Computed values

ZrZn2In in P4/mmm; MACE-MPA-0 (machine-learned potential); GH 60.50 GPa; VRH Young's modulus 150.1 GPa; elastic stiffness constant C11 163.0 GPa; elastic stiffness constant C12 70.30 GPa; elastic stiffness constant C13 63.22 GPa; elastic stiffness constant C33 150.0 GPa
hexagonal tungsten(VI) oxide in P6/mmm; GGA-PBEsol; GH 116.3 GPa; VRH Young's modulus 288.6 GPa; elastic stiffness constant C11 388.5 GPa; elastic stiffness constant C12 91.51 GPa; elastic stiffness constant C13 32.36 GPa
Hg3S2Te in I-4m2; Stillinger-Weber (force field); GH 17.87 GPa; VRH Young's modulus 48.46 GPa; elastic stiffness constant C11 75.08 GPa; elastic stiffness constant C12 40.67 GPa; elastic stiffness constant C13 49.18 GPa; elastic stiffness constant C33 77.52 GPa
Ga2AlAs3 in Cm; GFN1-xTB (tight binding); GH 27.78 GPa; VRH Young's modulus 71.93 GPa; highest phonon frequency at q = 0 for the cell used in the calculation 320.6 cm^-1; E − E(Imm2 ordering) 2.591 meV per atom
HfIr3Rh3As4 in Amm2; MACE-MPA-0 (machine-learned potential); GH 29.93 GPa; VRH Young's modulus 85.74 GPa
CuBi2O6 in P4_2/mnm; SevenNet-l3i5 (machine-learned potential); GH 30.23 GPa; VRH Young's modulus 83.70 GPa; elastic stiffness constant C11 134.2 GPa; elastic stiffness constant C12 100.7 GPa; elastic stiffness constant C13 102.2 GPa; elastic stiffness constant C33 249.1 GPa
MoTaW2 in Cmm2; PET-OMat-S (machine-learned potential); GH 104.0 GPa; VRH Young's modulus 274.9 GPa; VRH Poisson's ratio 0.322; longitudinal wave velocity of the polycrystalline aggregate 4.940 km s⁻¹; polycrystalline transverse sound velocity 2.534 km s⁻¹; Debye characteristic temperature from elastic data 331.8 K
PbSi2Ge3 in Cm; PET-OMAD-S (machine-learned potential); GH 29.73 GPa; VRH Young's modulus 76.48 GPa; VRH Poisson's ratio 0.286; longitudinal wave velocity of the polycrystalline aggregate 4.252 km s⁻¹; polycrystalline transverse sound velocity 2.326 km s⁻¹; Debye characteristic temperature from elastic data 266.8 K